Simulation summary

Task: estimate the RPBE result for Ti at the Σ11 (113)[1-10] symmetric tilt grain boundary in fcc Cu (1.18 solute atoms per nm²) (remark: the same calculation in r2SCAN missed its lab check).
Answer: segregation energy from its most stable site in bulk Cu (negative if bound) (most stable site) -0.14 eV